First-principles data

With r2SCAN, we obtain for pyrochlore La2Ti2O7 in Fd-3m (remark: has imaginary modes) a most imaginary phonon frequency of -98 cm⁻¹ and a frequency of the highest phonon mode of 740 cm⁻¹. With r2SCAN, we obtain for KAsF6 in R-3 a per-axis rms displacement of K atoms from equilibrium at 298 K of 0.162 angstrom, a per-axis rms displacement of As atoms from equilibrium at 298 K of 0.124 angstrom and a per-axis rms displacement of F atoms from equilibrium at 298 K of 0.168 angstrom. With r2SCAN+rVV10, we obtain for NiN2Se2 in C2/m a mean phonon frequency ⟨ω⟩ for Ni atoms of 249 cm⁻¹, a mean phonon frequency ⟨ω⟩ for N atoms of 469 cm⁻¹ and a mean phonon frequency ⟨ω⟩ for Se atoms of 156 cm⁻¹. With r2SCAN, we obtain for BaIn(BF4)F2 in P1 (remark: without LO-TO splitting) a top zone-centre optical mode of 1109 cm⁻¹. Calculations on Zn3MnSe4 in I-42m with r2SCAN yield a vibrational Helmholtz energy A_vib at 50 K of 28 meV per atom, a vibrational Helmholtz energy A_vib at 100 K of 23 meV per atom, a vibrational Helmholtz energy A_vib at 200 K of 1 meV per atom, a vibrational Helmholtz energy A_vib at 298 K of -31 meV per atom, a vibrational Helmholtz energy A_vib at 600 K of -175 meV per atom and a vibrational Helmholtz energy A_vib at 1000 K of -425 meV per atom. Calculations on Co3VSe2S2 in Cmm2 with r2SCAN and HSE06 (remark: signs depend on the cell's orientation) yield a piezoelectric constant e15 of 0.03 C/m², a piezoelectric constant e24 of 0.05 C/m², a piezoelectric constant e31 of 0.07 C/m², a piezoelectric constant e32 of 0.01 C/m² and a piezoelectric constant e33 of -0.02 C/m². With r2SCAN+rVV10, we obtain for CdGaSbTe in R3m a vibrational Helmholtz energy A_vib at 50 K of 21 meV per atom, a vibrational Helmholtz energy A_vib at 100 K of 14 meV per atom, a vibrational Helmholtz energy A_vib at 200 K of -14 meV per atom, a vibrational Helmholtz energy A_vib at 298 K of -53 meV per atom, a vibrational Helmholtz energy A_vib at 600 K of -218 meV per atom and a vibrational Helmholtz energy A_vib at 1000 K of -497 meV per atom. Calculations on Be2Sn2AsP3 in C2 with r2SCAN yield a root-mean-square displacement of beryllium atoms along a at 298 K of 0.092 angstrom, a root mean square displacement (RMSD) of Be along the crystallographic b axis at 298 K of 0.094 angstrom, a 298 K rms displacement ⟨u_c²⟩^(1/2) of beryllium atoms of 0.094 angstrom, a root-mean-square displacement of tin atoms along a at 298 K of 0.083 angstrom, a root mean square displacement (RMSD) of Sn along the crystallographic b axis at 298 K of 0.082 angstrom and a 298 K rms displacement ⟨u_c²⟩^(1/2) of tin atoms of 0.082 angstrom. With r2SCAN, we obtain for NdNiGa in Pnma a Tc (μ* = 0.10, no 4f moments) of 1.8 K and a Tc (μ* = 0.16, no 4f moments) of 0.58 K. With HSE06 with spin–orbit coupling, we obtain for n-type conduction in inverse perovskite Ba3GeO in Pnma a (PF/τ)_max (300 K) of 4.5 ×10¹⁰ W/(m K² s), a (PF/τ)_max (600 K) of 15 ×10¹⁰ W/(m K² s) and a (PF/τ)_max (900 K) of 26 ×10¹⁰ W/(m K² s). Calculations on La2MnGaO6 in P21/c (temp. 600 K) with r2SCAN+U yield an intragranular κ_lat along the a axis (grain size 100 nm) of 2.3 W/(m·K), a lattice thermal conductivity κL of an individual 100 nm crystallite along the b axis of 2.1 W/(m·K) and a κL ∥ c (within one 100 nm grain) of 2.1 W/(m·K). Calculations on TiAl3-type Pd3In (temp. 600 K) with r2SCAN yield a wavenumber below which modes carry 50% of the heat in a polycrystal with 100 nm grains of 94 cm⁻¹ and a wavenumber below which modes carry 90% of the heat in a polycrystal with 100 nm grains of 150 cm⁻¹. Calculations on n-type conduction in Cu2GaAlS4 in I-4 with r2SCAN with spin–orbit coupling yield a (PF/τ)_max (300 K) of 3.5 ×10¹⁰ W/(m K² s), a (PF/τ)_max (600 K) of 13 ×10¹⁰ W/(m K² s) and a (PF/τ)_max (900 K) of 28 ×10¹⁰ W/(m K² s). Calculations on Cu2InGaS4 in I-4 with HSE06 with spin–orbit coupling yield an intrinsic S at T = 900 K (DOS scattering model) of -908 uV/K. With r2SCAN with spin–orbit coupling, we obtain for n-type conduction in Ba2Ca2P2O in I4/mmm (remark: The undoped crystal's own electrons and holes change the coefficient by 10 μV/K or more up to 10¹⁸ per cm³ at 900 K, and the second set's often at heavier doping and lower temperature too. Those values hang on the gap, and on giving electrons and holes the same relaxation time. r2SCAN usually makes a gap too narrow. HSE06 gives these bands a gap of 1.09 eV) a (PF/τ)_max (300 K) of 3.0 ×10¹⁰ W/(m K² s), a (PF/τ)_max (600 K) of 8.0 ×10¹⁰ W/(m K² s) and a (PF/τ)_max (900 K) of 14 ×10¹⁰ W/(m K² s). With r2SCAN+rVV10 and r2SCAN, we obtain for BaLaAgTeS2 in Cmcm a dimensionless Fröhlich coupling strength for electrons of 2.69, an electron polaron stabilization energy of 66 meV, a hole–LO-phonon Fröhlich coupling αh of 2.25, a hole-polaron binding energy Eb of 54 meV, a polaron effective mass mp* (holes) of 1.2 m₀ and a mean LO phonon frequency ωLO of 24 meV.